DFT results

Formula  Symmetry  System  Method  Volume [Å³/atom]
Ag<sub>2</sub>SiS<sub>3</sub>  Cc  uniaxially strained by -2% along [010]  HISS  21
Lu3InS  Pm-3m  -  MS-PBEl  25
Rb<sub>2</sub>SrSnS<sub>4</sub>  I-42m  -  DFT (r2SCAN)  30
LaAu<sub>2</sub>Pt<sub>3</sub>  Cmmm  -  vdW-DF2  22